| Formula | Functional | E_rel (start = 0) [eV] |
|---|---|---|
| Si: the Si(001) surface with 1 C, 1 Si, 1 Sn and 2 H added, structure 854b0e | PBEsol | -2.40 |
| HfO2: monoclinic HfO2 with 1 O and 4 H added, in charge state +2, structure b46388 | PBEsol | -0.26 |